DFT results

BCl3* → BCl2* + Cl* on Ru(0001); rev-vdW-DF2; boron-chlorine distance in the activated complex (bond being broken) 2.13 Å; abs(ν_imag) at the TS, rigid slab 164 1/cm; net adsorbate charge at the transition state from Bader analysis -0.57 e; ZPVE correction to the forward barrier height -0.02 eV